Simulation summary

AlSbO₄ in I4₁md | HSE06 | computed minimum vertical gap between the valence and conduction bands 3.52 eV
TlVO₃·H₂O in P2₁ | r²SCAN | computed minimum vertical gap between the valence and conduction bands 2.83 eV